DFT results

Calculations on the gas-phase protolysis Ti(N(CH3)2)2Cl2 + HI → Ti(N(CH3)2)2ClI + HCl with PW6B95-D3(BJ)//ωB97X-D3(BJ) (remark: the same calculation in ωB97M-V missed its lab check on activation energies) yield an activation enthalpy ΔH‡ at 298 K for the singlet pathway from isolated reactants of 33.0 kJ/mol.
Calculations on a surface O atom (bonded to H and 2 La, and to Zr of the adsorbate; donating an H bond to O; 0.1 Å below the adsorbate-free surface's top heavy atom) beside the adsorbed product of the step O-H* + O-Zr(C5H5)(NMe2)2* → (O)2Zr(C5H5)(NMe2)* + HNMe2 (earlier: ZrCp(NMe2)3 binds at O-H and loses NMe2 as HNMe2) on hydroxylated hexagonal La₂O₃(0001) (10.0 OH/nm²) (adsorbed at an areal density of 0.83/nm²) with r2SCAN on r2SCAN+rVV10 geometries (remark: one of several forms of this termination; the surface is metastable, as it has a lower form; the product may have lower forms) yield a ground-state Bader charge of O of -1.36 e.